Calculations on the reaction O-H* + MoCl5 → O-MoCl4* + HCl at a full inhibitor layer of iodoethane (bound by EtI + H* → C2H5* + HI; 4.5 per nm²) on OH-terminated amorphous Al2O3 (7.2 OH nm⁻²) (in-plane cell area 1.11 nm², pressure of the gas 10 Pa) with transition-state theory on rev-vdW-DF2//r2SCAN+rVV10 (remark: not checked against measurements; from a constrained structure, not a true saddle; one patch of a glass that a learned potential made; the slab has a lower form; with estimated vibrations) yield a log10 of the site-normalized net reaction rate in s⁻¹ at 250 °C, with competing channels neglected of -7.7, a log10 of the site-normalized net reaction rate in s⁻¹ at 400 °C, with competing channels neglected of -6.5 and a log10 of the site-normalized net reaction rate in s⁻¹ at 550 °C, with competing channels neglected of -5.7.
Calculations on the reaction C2H5O* + H* → EtOH at a full inhibitor layer of ethanol (bound by EtOH + OH* → C2H5O* + H2O; 3.4 per nm²) on amorphous WO3 with 4.1 OH per nm² (a model of tungsten's native oxide) (1.46 nm² cell) with r2SCAN+rVV10 (remark: may be too low, as electrons probably enter the slab's coarsely sampled conduction band; one patch of a glass that a learned potential made) yield a Bader charge on the reacting W atom in the transition state of 3.12 e and a Bader charge on the reacting H atom in the transition state of 0.65 e.